Calculated properties

At the r2SCAN ΔSCF level, the Na_Zn-V_O complex in wurtzite ZnO (P6₃mc) (charge +1, atom: Na with 3 O at 2.15 to 2.18 Å, part of the defect) (remark: such values missed their lab check, which had only other elements) shows a Na 1s core-level binding energy shift relative to substitutional Na on the Zn site in charge state -1 of 1.86 eV, an initial-state Na 1s binding-energy shift with respect to the Na_Zn defect with charge -1 of 1.78 eV and a core-hole screening contribution to the Na 1s binding-energy shift with respect to substitutional Na_Zn with charge -1 of 0.08 eV.
At the HSE06 ΔSCF on r2SCAN geometries level, the Ge_Si-Naᵢ complex in alpha-quartz SiO₂ (P3₂21) (charge +1, atom: Na with 6 O at 2.18 to 2.50 Å and 2 Si at 2.79 to 2.82 Å, part of the defect) (remark: such values missed their lab check, which had only other elements) shows a Na 1s BE shift referenced to the Na_i defect with charge +1 of -0.09 eV.